We ran EAM (force field) on ordered Mo0.5W1.5Ta (No. 35) and found that its lowest zone-center optical phonon frequency (negative if imaginary) is 54.95 cm⁻¹.